DFT results

r2SCAN run on Cl/Si(100)-(2×1) (two Cl per dimer, one on each atom), one impact of a neutral 25 eV Xe atom, incident along the surface normal, aim point 0.1 Å from the topmost Si, trajectory 0.75 Å from Cl (1.9 Å above the top) and 0.10 Å from a top Si, T = 0 K (remark: not checked against measurements; one trajectory, not a mean) finished: permanent energy change of the relaxed substrate and any sputtered or scattered species at rest, referenced to the unbombarded substrate and free projectile = 5.14 eV